Within r2SCAN+rVV10 with HSE06 band edges, BaMoO3(100)/InSe(0001) [P-6m2] (remark: this method failed a lab check: a barrier's change between two metals on one substrate) is found to have an n-type Schottky barrier of 0.02 eV and a p-type Schottky barrier of 1.08 eV.
Within r2SCAN+rVV10, WS2(0001) on a GaPO4(0001) substrate is found to have a work of separation (WoS) of 0.29 J/m².